Calculated properties

Within r²SCAN+rVV10, tetragonal CaSnF4 in P4/nmm, no. 129 is found to have a formation energy of -3.28 eV per atom.
hexagonal LiBa2AgAs2 in P-6m2, no. 187 was studied in r²SCAN+rVV10, where its formation energy equals -1.07 eV per atom.
monoclinic CmBO3 in P21/m, no. 11 was studied in HSE, where its formation energy equals -3.04 eV per atom.
Within HSE, rhombohedral Ba2EuBiO6 in R-3, no. 148 is found to have a formation energy of -2.27 eV per atom.
tetragonal ZnGa4TcTe8 in P-4, no. 81 was studied in r²SCAN+rVV10, where its formation energy equals -0.25 eV per atom.
LiBaSb in F-43m was studied in r²SCAN, where its formation energy equals -0.95 eV per atom.
Within r²SCAN+U, monoclinic CoMnF4 in P2/m, no. 10 is found to have a formation energy of -2.62 eV per atom.
Pb2HgCl6 in P-1 was studied in r²SCAN+rVV10, where its formation energy equals -1.24 eV per atom.
Within r²SCAN+U, tetragonal CoF4 in I4/m, no. 87 is found to have a formation energy of -1.64 eV per atom.
Cs4Ag3F12 in Im-3 was studied in GGA-PBE, where its formation energy equals -1.91 eV per atom.
trigonal Cs3LaV2O8 in P-3m1, no. 164 was studied in r²SCAN+rVV10, where its formation energy equals -2.82 eV per atom.
Within HSEsol, tetragonal AgBSe2 in I-42d, no. 122 is found to have a formation energy of -0.17 eV per atom.
rhombohedral MnThI6 in R3, no. 146 was studied in r²SCAN+U, where its formation energy equals -1.21 eV per atom.
tetragonal CrWO4 in I41md, no. 109 was studied in r²SCAN, where its formation energy equals -2.27 eV per atom.
rhombohedral Li2Y3Mg in R-3m, no. 166 (non-spin-polarized) was studied in r²SCAN, where its formation energy equals 0.11 eV per atom.
Within r²SCAN, NiPtGe in Pnma is found to have a formation energy of -0.34 eV per atom.
tetragonal Rb2TeBr6 was studied in r²SCAN+rVV10, where its formation energy equals -1.19 eV per atom.
cubic MoAl12 in Im-3, no. 204 was studied in r²SCAN, where its formation energy equals -0.11 eV per atom.
MgSiSe3 in I-42d was studied in r²SCAN+rVV10, where its formation energy equals -0.85 eV per atom.
Within HSE, rhombohedral RbAsF6 in R-3, no. 148 is found to have a formation energy of -2.56 eV per atom.
monoclinic Cr2AsO6 in C2/m, no. 12 was studied in r²SCAN, where its formation energy equals -1.93 eV per atom.
cubic perovskite TlMnCl3 in Pm-3m, no. 221 was studied in r²SCAN, where its formation energy equals -1.47 eV per atom.
orthorhombic K2HfTe3 in Cmc21, no. 36 was studied in GGA-PBE, where its formation energy equals -0.98 eV per atom.
Within r²SCAN, Cs3TlF6 in R-3 is found to have a formation energy of -2.65 eV per atom.
Within r²SCAN, rhombohedral Fe2(BO3)(CO3) in R32, no. 155 is found to have a formation energy of -1.78 eV per atom.
tetragonal Na2CuTaSe4 in P-42m, no. 111 was studied in HSE, where its formation energy equals -0.96 eV per atom.
triclinic AlMoCl6 in P-1, no. 2 was studied in r²SCAN+rVV10, where its formation energy equals -1.56 eV per atom.
MnPdGe in Pnma was studied in r²SCAN, where its formation energy equals -0.38 eV per atom.
tetragonal PbAu2SeS in P41, no. 76 was studied in r²SCAN+rVV10, where its formation energy equals -0.26 eV per atom.
Within r²SCAN+D4, orthorhombic GaTeCl in Pnnm, no. 58 is found to have a formation energy of -0.87 eV per atom.
Within r²SCAN, NaPt3B in P6/mmm is found to have a formation energy of -0.51 eV per atom.
Within r²SCAN, tetragonal ordered Cs0.75Li0.25Pb in P-4m2, no. 115 is found to have a formation energy of -0.36 eV per atom.